First-principles data

Calculations on Au4GaSn (C2/m) with r2SCAN yield an imaginary dielectric function ε2 (interband only) at 3 eV of 7.6 and an imaginary dielectric function ε2 (interband only) at 5 eV of 4.8.

Calculations on the dysprosium tungsten carbide DyWC2 (Pnma, no. 62) with r2SCAN yield an imaginary dielectric function ε2 (interband only) at 3 eV of 14 and an imaginary dielectric function ε2 (interband only) at 5 eV of 9.0.

With r2SCAN, we obtain for intermetallic Li3Hg (Fm-3m, no. 225) an imaginary dielectric function ε2 (interband only) at 0.5 eV of 29, an imaginary dielectric function ε2 (interband only) at 0.75 eV of 50, an imaginary dielectric function ε2 (interband only) at 1 eV of 31, an imaginary dielectric function ε2 (interband only) at 1.25 eV of 12, an imaginary dielectric function ε2 (interband only) at 1.5 eV of 6.8 and an imaginary dielectric function ε2 (interband only) at 2 eV of 2.6.

With r2SCAN, we obtain for intermetallic Pd8Sn (I4/mmm, no. 139) an imaginary dielectric function ε2 (interband only) at 3 eV of 9.7 and an imaginary dielectric function ε2 (interband only) at 5 eV of 5.5.